At the rVV10 level, tetragonal Cl1 F4 N1 O1 in #108 shows a lowest optical phonon frequency at Γ (imaginary shown as negative) of 57.19 cm⁻¹. At the HSEsol+SOC level, monoclinic Cd4 S3 Te1 in #8 (uniaxially strained by -0.5% along [100]) shows a calculated minimum direct band gap of 1.146 eV, an E_strained − E_unstrained of 0.098 meV per atom and a uniaxial stress (+ tensile, − compressive) of -0.238 GPa. According to HSE06, tetragonal Al2 Pt1 Sr1 Zn1 in #107 has a volume of 20.6 Å³ per atom. At the r2SCAN level, orthorhombic hafnium germanate in #47 (remark: without LO-TO splitting) shows a highest optical phonon frequency at Γ of 907 cm⁻¹. According to PET-MAD-S 1.6 (machine-learned potential), orthorhombic Ca2 Ga2 In1 in #71 has a G_Hill of 24.36 GPa, a Hill-averaged Young's modulus of 61.35 GPa, a polycrystalline Poisson's ratio ν (Hill average) of 0.259, a polycrystalline longitudinal sound velocity of 4.111 km/s, an aggregate shear-wave velocity VS of 2.344 km/s and a θD^el of 265.1 K. At the LDA level, triclinic As4 Ge1 K3 Rb1 Sn1 in #1 (remark: doubtful: it includes the strain energy of another functional's geometry) shows a formation energy referenced to the Cm phases of K3RbGe2As4 and K3RbSn2As4 of 4.031 meV per atom. According to PBEsol, monoclinic B2 Pb1 S3 Se1 in #5 has a volume of 19.4 Å³ per atom. At the HSE06 level, tetragonal Au1 Ru2 Y3 in #123 shows an average DOS within approximately ±0.2 eV of the Fermi level of 0.348 states/eV per atom. At the r2SCAN level, In2Al3As2Sb3 in R3m (-4.5% biaxial strain in the (0001) plane) shows a volume of 27.2 Å³ per atom. At the LDA level, CdPtNiPb in F-43m shows an E_form of 0.03 eV per atom. According to HSE06, tetragonal As1 B1 Si2 in #122 (P = 1.5 GPa) has a volumetric change of -1.251 %. At the HSE12 level, orthorhombic Cd1 Hg3 Te4 in #38 ([001], [100] shear strain component = +3.6%) (remark: doubtful: the result may have an error that comes from the set-up or the analysis) shows an E_strained − E_unstrained of 4.199 meV per atom and a shear component of the stress tensor of 0.950 GPa. At the HSE06 level, rhombohedral Co2 Ge2 Ni1 in #160 (uniaxially strained by -0.8% along [11-20]) shows a volume of 11.6 Å³ per atom. At the PET-MAD-S 1.6 (machine-learned potential) level, rhombohedral Cd4 Mg1 S5 in #160 ((11-20) in-plane biaxial strain of -3.6%) (remark: without LO-TO splitting) shows a highest optical phonon frequency at Γ of 389 cm⁻¹. According to r2SCAN+SOC, BaAg2InSn in I-4m2 has a volume of 26.9 Å³ per atom. According to GAM, rhombohedral Ga4 Hg1 P4 S1 in #160 has a volume of 22.0 Å³ per atom. According to PBEsol, monoclinic Al3 N4 Sc1 in #6 (+3% biaxial (100) strain at constant perpendicular cell length) has an E_strained − E_unstrained of 26.46 meV per atom and a direction-averaged in-plane stress σip (positive for tension) of 11.89 GPa. According to r2SCAN, tetragonal Ag1 Au1 Hf8 Rh2 in #139 ((110) in-plane biaxial strain of -2%) (remark: without LO-TO splitting) has a highest optical phonon frequency at Γ of 182 cm⁻¹. At the HSE06 level, Zn2SnGeP4 in I-4 shows a volume of 21.4 Å³ per atom. According to HSE06, trigonal I6 Sn1 Tl1 Y1 in #149 has an electron band mass of 0.84 m0. At the optB88-vdW level, monoclinic Hf1 Mo1 S4 in #6 shows an average DOS within approximately ±0.2 eV of the Fermi level of 0.610 states/eV per atom. According to vdW-DF, cubic Al2 Li1 in #225 has a lowest optical phonon frequency at Γ (imaginary shown as negative) of 153.3 cm⁻¹. According to HSE06+D3, triclinic Br2 Ga1 I1 in #2 (P = 6 GPa) has an a-axis lattice constant of 6.420 Å, a b lattice parameter of 6.367 Å, a cell length c of 7.162 Å, a density of 5.426 g/cm³, an average nearest-neighbor distance of 2.338 Å and a smallest first-neighbour distance of gallium of 2.257 Å. According to vdW-DF3-opt2, SrCa2F6 in P-31m (remark: without LO-TO splitting) has a highest optical phonon frequency at Γ of 389 cm⁻¹.